DFT results

V_Si + H near the SiO$_2$/4H-SiC interface (polar faces) (depth 0.7 Å in the 4H-SiC, SiO$_2$ on Si-face (0001), interface 1) was studied in DFT (r2SCAN) (remark: one site in one model; the defect moves or rebonds away from this site; includes a wider rearrangement of the stack; a broken-symmetry spin state; not checked against measurements), where its energy gained by moving H from an interstitial site 7.0 Å into 4H-SiC to the bound site, E$_F$ at the gap centre of 4H-SiC equals 3.15 eV. Within r2SCAN+rVV10//rev-vdW-DF2, the reaction Si3H8* + Br* → SiH3SiH2SiH2* + HBr* on Mo/Si-terminated tetragonal MoSi2(110) (remark: the same calculation in rev-vdW-DF2 missed its lab check; an adsorbate has partly split) is found to have a reaction barrier referenced to the separately adsorbed reactants of 1.28 eV. solid Bi(C10H21O)3 (C10H21O has SMILES CC(C)C([O-])(C(C)C)C(C)C) (P21/c molecular crystal with 4 formula units in the primitive unit cell) was studied in r2SCAN-D4//rev-vdW-DF2 (remark: the same calculation in rev-vdW-DF2 missed its lab check on differences between like compounds), where its electronic sublimation energy (no vibrational corrections) equals 145.9 kJ/mol, its ΔH$_{subl}$ at 298 K (est., static energy less 2RT) equals 140.9 kJ/mol and its D4 dispersion contribution to the static sublimation energy equals 107.0 kJ/mol. the aqueous cleavage of the Si-N bond of Si(SiH3)2(NH2)-NHSiH3 (a cluster model of silicon-rich nitride) by water (associative route in pure H₂O, 3 explicit waters in addition to the reactants) was studied in ωB97M-V/C-PCM//B3LYP-D4 (remark: this method missed its lab check), where its free energy of the pre-reaction complex with respect to the isolated reactants at 25 °C equals 23.9 kJ/mol, its free energy of TS1 (Si–O formation with H transfer) relative to the isolated reactants at 25 °C equals 84.6 kJ/mol, its ΔG of the first intermediate (adduct) vs. separated reactants at 25 °C equals 9.1 kJ/mol, its Gibbs free energy change from the isolated reactants to the second transition state (involving 2 H transfers) at 25 °C equals 83.5 kJ/mol, its G(INT2, adduct) − G(separated reactants) at 25 °C equals 43.5 kJ/mol and its Gibbs free energy change from the isolated reactants to the third transition state (coupled Si-N cleavage and H transfer) at 25 °C equals 65.3 kJ/mol.